Computed values

compound; space group; case; theory; remark; log10 of the equilibrium association constant K = [XY]/([X][Y]) in dilute solution at 100 °C (pair and free-solute concentrations per host atom); log10 of the equilibrium association constant K = [XY]/([X][Y]) in dilute solution at 400 °C (pair and free-solute concentrations per host atom)
Co; Fm-3m; substitutional-interstitial Ti-C pair (Ti on the Co site), 108-site supercell; PBEsol on rescaled r²SCAN geometries; "not checked against measurements; only an order of magnitude, with no vibrational entropy"; 2.5; 1.8
Mo; Im-3m; Cu-N pair (Cu on Mo's site and interstitial N), 108-site supercell; DFT (r2SCAN); "not checked against measurements; the interaction reaches far, so further shells and periodic images may matter; only an order of magnitude, with no vibrational entropy"; 11.2; 6.3
Al; Fm-3m; complex of off-centre F_Al with one N interstitial, 108-site supercell; RPBE on rescaled r²SCAN geometries; "not checked against measurements; may include binding to the vacancy beside F; the interaction reaches far, so further shells and periodic images may matter; only an order of magnitude, with no vibrational entropy"; 4.6; 2.9
Ir; Fm-3m; F_Ir–O_Ir defect pair, with both F and O off-center,, 108-site supercell; RPBE on rescaled r²SCAN geometries; "not checked against measurements; may include binding to the vacancies beside the guests; the two sharing one site, which wasn't tried, may be lower; the interaction reaches far, so further shells and periodic images may matter; only an order of magnitude, with no vibrational entropy"; 18.5; 10.3
Ru; P6_3/mmc; substitutional-interstitial Ta-O pair (Ta on the Ru site), 96-site supercell; PBEsol on rescaled r²SCAN geometries; "not checked against measurements; only an order of magnitude, with no vibrational entropy"; 8.2; 4.8